Calculated properties

VAlSr<sub>2</sub>O<sub>6</sub> (#225), ion: O, by: vacancy, directions: 3 | a learned potential (on structures that it relaxed and DFT didn't) | O vacancy migration barrier for 3D diffusion (machine-learning potential): 0.58 eV
Na2PtO2 (Immm) | r²SCAN | modulus of rigidity: 31 GPa | Young's modulus: 83 GPa
CuBS<sub>2</sub> (#122) | r²SCAN | volume per atom: 14 Å^3/atom
Al<sub>6</sub>Ga<sub>3</sub>CdHg<sub>3</sub>Pd<sub>3</sub>Ir<sub>8</sub> (#25) | PBEsol | calculated density: 13.68 g/cm³ | signed distance to the hull of all other phases (positive above): 9 meV atom⁻¹ | DOS at the Fermi level: 0.27 per eV per atom
Mo<sub>2</sub>TaC<sub>3</sub> (#194) | a learned potential, at 300 K with vibrations, on a structure that the potential relaxed and DFT didn't | volume at 300 K from a machine-learned potential including vibrational effects: 10.55 Å^3/atom
La2MnHfO6 (P21/c) | r2SCAN+U | formation energy per atom: -3.5 eV per atom
Al<sub>3</sub>SrSi (#129) | a learned potential, on a structure that the potential relaxed and DFT didn't | volume after relaxation with a machine-learning interatomic potential instead of DFT: 21.00 Å^3/atom | MLFF formation energy E<sub>form</sub> of the MLFF-optimised structure without DFT re-optimisation: -0.265 eV per atom | ML-potential decomposition energy (negative if stable, structure relaxed by the potential and not by DFT): 40 meV atom⁻¹
Sc2CuAl (Fm-3m) | r²SCAN | formation energy per atom: -0.3 eV per atom
ordered Cd<sub>0.25</sub>Zn<sub>0.75</sub>Te (#121) | r²SCAN | modulus of rigidity: 22 GPa | Young's modulus: 56 GPa
VNiPd (Pmmn) | r²SCAN | largest atom-resolved magnetic moment: 0.93 μ_B | magnetization: 0.00 T | Fermi-level spin polarization magnitude: 0.00 % | ferromagnetic stabilization energy relative to the lowest competing magnetic order: -8 meV per magnetic atom
ThSc<sub>2</sub>CsTe<sub>2</sub> (#123) | r²SCAN | bulk elastic modulus: 41 GPa
Zr<sub>2</sub>Hf<sub>4</sub>Cs<sub>2</sub>C<sub>3</sub>O<sub>6</sub> (#14) | r²SCAN | calculated density: 7.98 g/cm³ | signed distance to the hull of all other phases (positive above): 56 meV atom⁻¹ | atomization energy per atom: 6.91 eV per atom | DOS at the Fermi level: 0.16 per eV per atom
FeNiSr<sub>4</sub>Ge<sub>2</sub>O<sub>12</sub> (#123) | r²SCAN (remark: the magnetic order is undecided) | net magnetic moment μ: 0.2 Bohr magnetons per atom
TiHf<sub>3</sub>RbN<sub>5</sub> (#166) | r²SCAN | modulus of rigidity: 106 GPa | Young's modulus: 265 GPa
(001)-oriented AlP surface (#61), against: water | band alignment (HSE06, as a correction to r2SCAN+rVV10) (remark: about 0.3 eV less on a face of like energy) | HSE06 driving force for water oxidation at pH 7: 1.07 eV
CuAg<sub>2</sub>PS<sub>4</sub> (#111) | HSE06 | net magnetic moment μ: 0.0 Bohr magnetons per atom
(0001)-oriented HfZn<sub>4</sub>Te<sub>6</sub> surface (#164) | r²SCAN | work function φ: 6.2 eV
Mn<sub>3</sub>SbON<sub>3</sub> (#160) | SCAN | formation energy per atom: -0.4 eV per atom
SnCa<sub>2</sub>Te<sub>3</sub> (#164) | r2SCAN+rVV10 | net magnetic moment μ: 0.0 Bohr magnetons per atom
AlPtLu (#62) | r²SCAN | volume per atom: 19 Å^3/atom
red lead (Pb<sub>3</sub>O<sub>4</sub>), (110) facet | r²SCAN | E<sub>surf</sub>: 0.3 J/m²
K2Ge2SiO7 (P21), (011) surface | r²SCAN | E<sub>surf</sub>: 0.7 J/m²
(110)-oriented Sr<sub>2</sub>CaSO<sub>4</sub>F<sub>4</sub> surface (#51) | r²SCAN | E<sub>surf</sub>: 0.5 J/m²
ordered MgHf<sub>0.5</sub>Zr<sub>2</sub>Ti<sub>0.5</sub>N<sub>4</sub> (#12) | r²SCAN | bulk elastic modulus: 247 GPa